DFT results

- rhombohedral PbSnTe$_2$ (#166): r2SCAN meta-GGA electron-phonon coupling λ with 0.1 holes per atom in r2SCAN 0.85, logarithmic mean energy of the phonons that couple with 0.1 holes per atom in r2SCAN 7.4 meV, superconducting temperature by anisotropic theory with 0.1 holes per atom in r2SCAN 4.6 K, superconducting temperature with 0.1 holes per atom in r2SCAN 4.5 K
- monoclinic Ag$_2$HgSSe$_3$Sn (#8): r2SCAN meta-GGA electron-phonon coupling λ with 0.1 holes per atom in r2SCAN 0.39, logarithmic mean energy of the phonons that couple with 0.1 holes per atom in r2SCAN 6.0 meV, superconducting temperature by anisotropic theory with 0.1 holes per atom in r2SCAN 0.2 K, superconducting temperature with 0.1 holes per atom in r2SCAN 0.2 K
- Mg5SeS4 (I4/mmm): r2SCAN meta-GGA electron-phonon coupling λ with 0.1 holes per atom in r2SCAN 0.37, logarithmic mean energy of the phonons that couple with 0.1 holes per atom in r2SCAN 15.7 meV, superconducting temperature by anisotropic theory with 0.1 holes per atom in r2SCAN 0.4 K, superconducting temperature with 0.1 holes per atom in r2SCAN 0.4 K
- trigonal As$_4$BaMg$_5$ (#164): r2SCAN meta-GGA electron-phonon coupling λ with 0.1 holes per atom in r2SCAN 0.30, logarithmic mean energy of the phonons that couple with 0.1 holes per atom in r2SCAN 13.7 meV, superconducting temperature by anisotropic theory with 0.1 holes per atom in r2SCAN 0.0 K, superconducting temperature with 0.1 holes per atom in r2SCAN 0.0 K
- HgInAsSe (R3m): r2SCAN meta-GGA electron-phonon coupling λ with 0.1 holes per atom in r2SCAN 0.27, logarithmic mean energy of the phonons that couple with 0.1 holes per atom in r2SCAN 8.2 meV, superconducting temperature by anisotropic theory with 0.1 holes per atom in r2SCAN 0.0 K, superconducting temperature with 0.1 holes per atom in r2SCAN 0.0 K
- cubic Cu$_3$Ho$_3$Sb$_4$ (#220): r2SCAN meta-GGA electron-phonon coupling λ with 0.1 holes per atom in r2SCAN 0.48, logarithmic mean energy of the phonons that couple with 0.1 holes per atom in r2SCAN 9.6 meV, superconducting temperature by anisotropic theory with 0.1 holes per atom in r2SCAN 1.1 K, superconducting temperature with 0.1 holes per atom in r2SCAN 1.0 K
- rhombohedral AlAsSeZn (#160): r2SCAN meta-GGA electron-phonon coupling λ with 0.1 holes per atom in r2SCAN 0.40, logarithmic mean energy of the phonons that couple with 0.1 holes per atom in r2SCAN 14.5 meV, superconducting temperature by anisotropic theory with 0.1 holes per atom in r2SCAN 0.6 K, superconducting temperature with 0.1 holes per atom in r2SCAN 0.5 K
- orthorhombic Ag$_2$S$_2$SnTe (#36): r2SCAN meta-GGA electron-phonon coupling λ with 0.1 holes per atom in r2SCAN 0.43, logarithmic mean energy of the phonons that couple with 0.1 holes per atom in r2SCAN 6.6 meV, superconducting temperature by anisotropic theory with 0.1 holes per atom in r2SCAN 0.4 K, superconducting temperature with 0.1 holes per atom in r2SCAN 0.4 K
- monoclinic Ag$_3$S$_2$SbSe$_2$ (#5): r2SCAN meta-GGA electron-phonon coupling λ with 0.1 holes per atom in r2SCAN 0.57, logarithmic mean energy of the phonons that couple with 0.1 holes per atom in r2SCAN 7.5 meV, superconducting temperature by anisotropic theory with 0.1 holes per atom in r2SCAN 1.6 K, superconducting temperature with 0.1 holes per atom in r2SCAN 1.4 K
- rocksalt lead selenide (#225): r2SCAN meta-GGA electron-phonon coupling λ with 0.1 holes per atom in r2SCAN 0.58, logarithmic mean energy of the phonons that couple with 0.1 holes per atom in r2SCAN 8.5 meV, superconducting temperature by anisotropic theory with 0.1 holes per atom in r2SCAN 2.2 K, superconducting temperature with 0.1 holes per atom in r2SCAN 1.9 K
- rhombohedral Cd$_4$Se$_5$Zn (#160): r2SCAN meta-GGA electron-phonon coupling λ with 0.1 holes per atom in r2SCAN 0.22, logarithmic mean energy of the phonons that couple with 0.1 holes per atom in r2SCAN 6.2 meV, superconducting temperature by anisotropic theory with 0.1 holes per atom in r2SCAN 0.0 K, superconducting temperature with 0.1 holes per atom in r2SCAN 0.0 K
- Hg2Cd2ZnTe5 (I-4m2): r2SCAN meta-GGA electron-phonon coupling λ with 0.1 holes per atom in r2SCAN 0.25, logarithmic mean energy of the phonons that couple with 0.1 holes per atom in r2SCAN 5.5 meV, superconducting temperature by anisotropic theory with 0.1 holes per atom in r2SCAN 0.0 K, superconducting temperature with 0.1 holes per atom in r2SCAN 0.0 K
- tetragonal Ga$_2$SnTe (#122): r2SCAN meta-GGA electron-phonon coupling λ with 0.1 holes per atom in r2SCAN 0.61, logarithmic mean energy of the phonons that couple with 0.1 holes per atom in r2SCAN 10.1 meV, superconducting temperature by anisotropic theory with 0.1 holes per atom in r2SCAN 2.5 K, superconducting temperature with 0.1 holes per atom in r2SCAN 2.5 K
- luzonite-type InGa3P4 (P-43m): r2SCAN meta-GGA electron-phonon coupling λ with 0.1 holes per atom in r2SCAN 0.30, logarithmic mean energy of the phonons that couple with 0.1 holes per atom in r2SCAN 19.7 meV, superconducting temperature by anisotropic theory with 0.1 holes per atom in r2SCAN 0.0 K, superconducting temperature with 0.1 holes per atom in r2SCAN 0.0 K
- Ag2CdSiTe4 (I-42m): r2SCAN meta-GGA electron-phonon coupling λ with 0.1 holes per atom in r2SCAN 0.35, logarithmic mean energy of the phonons that couple with 0.1 holes per atom in r2SCAN 6.2 meV, superconducting temperature by anisotropic theory with 0.1 holes per atom in r2SCAN 0.0 K, superconducting temperature with 0.1 holes per atom in r2SCAN 0.0 K
- Al2SnTe (I-42d): r2SCAN meta-GGA electron-phonon coupling λ with 0.1 holes per atom in r2SCAN 0.93, logarithmic mean energy of the phonons that couple with 0.1 holes per atom in r2SCAN 8.3 meV, superconducting temperature by anisotropic theory with 0.1 holes per atom in r2SCAN 5.5 K, superconducting temperature with 0.1 holes per atom in r2SCAN 5.4 K